## monoclinic HfO2 [P21/c], Ba on Hf's site, net spin 1 μB at charge +1 and 0 μB at charge 0
r²SCAN + one-dimensional multiphonon theory with HSE06 coupling results
remark: the host also self-traps holes; from an extrapolated curve; near or past the s-wave limit, so it only shows fast capture; such values missed their lab check badly, and real capture can be far faster
direct multiphonon capture cross-section at 300 K (hole capture at charge 0): 5.8e-16 cm²

## diamond cubic Si [Fd-3m], interstitial Co, net spin 2 μB at charge +1 and 1 μB at charge 0
r²SCAN + one-dimensional multiphonon theory with HSE06 coupling results
remark: the spin is unsure; such values missed their lab check badly, and real capture can be far faster
direct multiphonon capture cross-section at 300 K (hole capture at charge 0): 1.7e-24 cm²

## alpha-aluminum oxide, Ir interstitial defect (Ir_i), spin magnetic moments of 1 and 0 μB in charge states +2 and +1, respectively
r²SCAN + one-dimensional multiphonon theory with HSE06 coupling results
remark: such values missed their lab check badly, and real capture can be far faster
direct multiphonon capture cross-section at 300 K (hole capture at charge +1): 2.2e-23 cm²

## GaN (gallium(III) nitride), N on the Ga site (NGa), spin magnetic moments of 1 and 0 μB in charge states +3 and +2, respectively
r²SCAN + one-dimensional multiphonon theory with HSE06 coupling results
remark: one charge would lose its carrier to a band; the repulsion is overstated; such values missed their lab check badly, and real capture can be far faster
direct multiphonon capture cross-section at 300 K (hole capture at charge +2): 1.8e-23 cm²